Calculated properties

HSE gives Hf3Sb (space group I-4) a calculated energy band gap of 0.0 eV.
HISS+SOC predicts that the (010) surface of MgCd2STe2 (space group Cm) (11.0 Å film) has a calculated energy band gap of 2.8 eV.
HSE predicts that a (001)-oriented surface of Sr2Pd2In3 (space group C2/m) (13.9 Å thick film) has a calculated energy band gap of 0.0 eV.
r²SCAN predicts that the (110) surface of K2NaRhF6 (space group Fm-3m) (8.9 Å film) has a calculated energy band gap of 2.1 eV.